(101)-oriented As2Co2Sr surface [I4/mmm, #139], 7.5 Å film by RPBE → electronic density of states near the Fermi level (within about 0.2 eV) 0.572 states/eV per atom, max. atomic spin moment ms 0.000 Bohr magnetons
(010)-oriented GeNi2Si surface [Pmc21, #26], 5.6 Å film by DFT-PBEsol → electronic density of states near the Fermi level (within about 0.2 eV) 0.638 states/eV per atom
(110)-oriented FeNi2Pt surface [Pmmm, #47], 8.4 Å film by DFT-PBEsol → electronic density of states near the Fermi level (within about 0.2 eV) 1.083 states/eV per atom, spin polarisation in the vicinity of the Fermi level -61.40 %, max. atomic spin moment ms 2.957 Bohr magnetons
Al4Ni3 [C2/m, #12] by BLYP → electronic density of states near the Fermi level (within about 0.2 eV) 0.479 states/eV per atom
(11-20)-oriented HfN2Ta surface [P-6m2, #187], 9.0 Å film by DFT (LDA) → electronic density of states near the Fermi level (within about 0.2 eV) 0.479 states/eV per atom
(010)-oriented PdSi2Ti surface [P21/m, #11], 3.5 Å film by DFT-PBEsol → electronic density of states near the Fermi level (within about 0.2 eV) 0.787 states/eV per atom
(110)-oriented CoIn surface [Pm-3m, #221], 4.3 Å film by DFT-PBEsol → electronic density of states near the Fermi level (within about 0.2 eV) 1.715 states/eV per atom, spin polarisation in the vicinity of the Fermi level -68.31 %, max. atomic spin moment ms 1.223 Bohr magnetons
MoP2 (molybdenum diphosphide) [C2/m, #12], (100) surface plane, 7.4 Å film by DFT-PBE → electronic density of states near the Fermi level (within about 0.2 eV) 0.472 states/eV per atom
TiRh [R-3m], (11-20) surface, 7.3 Å film by DFT-PBEsol → electronic density of states near the Fermi level (within about 0.2 eV) 1.163 states/eV per atom
SnP (tin monophosphide), (100) slab, about 12 Å thick, with In for the outermost Sn by DFT-PBEsol (remark: doubtful) → electronic density of states near the Fermi level (within about 0.2 eV) 0.352 states/eV per atom
(11-20)-oriented RhRu surface [R-3m, #166], 5.3 Å film by DFT-PBE → electronic density of states near the Fermi level (within about 0.2 eV) 1.683 states/eV per atom
YNi2P2 [I4/mmm], (100) surface, 7.7 Å film by DFT-PBE → electronic density of states near the Fermi level (within about 0.2 eV) 0.514 states/eV per atom